Simulation summary

Sr4Bi3Br [Pm-3m, cubic] / r2SCAN+rVV10 / shear modulus of elasticity: 9 GPa / Young's modulus E: 24 GPa
MgGa2SnAs4 [I-42m, tetragonal] / strained cells' stresses (r2SCAN+rVV10) / longitudinal elastic modulus (AMSET input): 108 GPa
Na3Ag2AuS3 [Cmcm, orthorhombic] / r2SCAN / volume: 27.8 Å³ per atom
DyGa2 [P6/mmm] / phonons alone in r2SCAN, at 300 K / electronic mean free path ℓ at T = 300 K: 5.7 nm
CaVO3 [P2_1/c, monoclinic] / r2SCAN+U / magnetic moment: 0.20 μB/atom
Zn3Ge2Te5 [R3m] / r2SCAN with independent particles and HSE06's gap, at long wavelengths / zero-frequency birefringence at the independent-particle level: 0.415 / n(0) (IPA): 4.03
Cs2NiSe16 [P42/nbc] / r2SCAN+rVV10 / magnetic moment: 0.00 μB/atom
NiPdO3 [R-3], gap: own, wavelength: 496, thickness: 200 / r2SCAN+U / theoretical optical absorption edge minus bandgap: 0.14 eV / n at 496 nm: 3.78 / refractive-index anisotropy at 496 nm: 0.789
InAl2BiSb2 [I-4m2, tetragonal] / r2SCAN+rVV10 / volume: 31.8 Å³ per atom
Y3InTe6 [C2/m] / r2SCAN / volume: 34.9 Å³ per atom
BaZn5 [P6/mmm], (10-10) surface / r2SCAN / surface energy σ: 0.71 J/m²
Ga [Pnnm], (100) surface / PBEsol / surface energy σ: 0.42 J/m²; vs measured: Ga (Cmce): mean surface energy = 0.767 J/m² (283 to 293 K)
MnAl2GeO6 [R3, rhombohedral] / r2SCAN+U / maximum magnetic moment on an individual atom: 4.11 μ_B / volume magnetization μ_0M: 0.00 T / energy gain of the FM state over the most stable alternative spin configuration: -5 meV per magnetic atom
CTe2 [Cmce] / HSE06+D3 / theoretical direct gap E_g^dir: 0.90 eV / density ρ: 4.87 g/cm3 / energy relative to competing phases: 1294 meV per atom
Pt5AsSe3(102) [Pc, monoclinic] / r2SCAN / surface energy σ: 0.97 J/m²
Li2SrSiTe4 [I-42m, tetragonal], carriers: electrons, per-atom: 0.1 / r2SCAN / superconducting critical temperature T_c with 0.1 added electrons per atom in r2SCAN: 10.8 K / anisotropic T_c at a doping of 0.1 electrons per atom (r2SCAN): 11.2 K / e-ph coupling parameter for 0.1 excess electrons per atom using the r²SCAN functional: 1.74 / α²F-weighted log-average phonon energy from r2SCAN with 0.1 excess electrons per atom: 6.4 meV
BaSc4O6 [Cmcm, orthorhombic] / r2SCAN / shear modulus of elasticity: 80 GPa / Young's modulus E: 205 GPa
Cs3Bi2V3O12 [Cc] / G0W0 with spin-orbit coupling / theoretical band gap: 4.78 eV
hexagonal barium cobaltite / HSE06 / theoretical band gap: 2.59 eV
3R-molybdenum disulfide, carriers: electrons / PBEsol, with HSE06's band energies / magnitude of the Seebeck coefficient at an electron concentration of 10¹⁸ cm⁻³ in that model: 560 μV K⁻¹ / conduction-band density-of-states mass from the HSE06 band structure: 2.63 mₑ
GaSiPN4 [R-3, rhombohedral] / r2SCAN / volume: 10.8 Å³ per atom
SrRu2O6 [P-31m, trigonal] / r2SCAN / density ρ: 5.17 g/cm3 / energy relative to competing phases: -46 meV per atom / atomisation energy per atom: 5.16 eV atom⁻¹
chromium vanadate [Cc, monoclinic] / r2SCAN+U with independent particles and r2SCAN+U's gap, where absorption reaches 1 per μm (remark: by direct transitions alone, 0.23 eV above the indirect gap) / E(α = 1 μm⁻¹): 1.14 eV
molybdenum trioxide [Ama2, orthorhombic] / HSE06 / theoretical band gap: 3.56 eV; vs measured: MoO3 (Pnma): band gap = 2.9 eV (direct)
Ti5B4C3 [R-3m] / r2SCAN / magnetic moment: 0.00 μB/atom
Cs8Zn3BeTi4O16 [Pm] / r2SCAN / magnetic moment: 0.00 μB/atom
K2SnSi3O9·H2O [P2_1/c, monoclinic] / r2SCAN / density ρ: 3.12 g/cm3 / energy relative to competing phases: 12 meV per atom / atomisation energy per atom: 5.30 eV atom⁻¹
IrPTe [Pbca] / HSEsol / formation energy from the elements: -0.70 eV atom⁻¹
K2NaAgAl4S8 [P21/c] / r2SCAN+rVV10 / κ_L along a at 300 K (BTE, r2SCAN): 0.86 W m⁻¹ K⁻¹ / κ_lat,b (300 K, BTE, r2SCAN): 0.66 W m⁻¹ K⁻¹ / lattice thermal conductivity κ_L in the c direction at 300 K from the phonon BTE with the r2SCAN functional: 0.79 W m⁻¹ K⁻¹ / phonon MFP at 50% of cumulative κ_L at 300 K from the Boltzmann transport equation with r2SCAN: 3.3 nm / mean κ_lat at 300 K with no phonon–isotope scattering (r2SCAN phonon BTE): 0.77 W m⁻¹ K⁻¹ / proportion of heat-carrying phonon scattering due to four-phonon interactions in an r2SCAN BTE calculation at 300 K: 18.3 %
LaNiAsO6 [P-6c2, hexagonal] / r2SCAN, quasi-harmonic to first order / mean linear thermal expansion coefficient at 300 K from r2SCAN: 4.3 10⁻⁶/K / mean α_L (r²SCAN, 300–1000 K): 5.7 10⁻⁶/K / Grüneisen γ (300 K, r²SCAN): 0.84 / α_V B_T (300 K, r²SCAN): 2.07 MPa/K
ammonium dihydrogen arsenate [I-42d, tetragonal] / an optimally tuned hybrid with spin-orbit coupling / theoretical band gap: 8.20 eV
NaGaSi3As2 [R3m, rhombohedral] / r2SCAN / volume: 21.9 Å³ per atom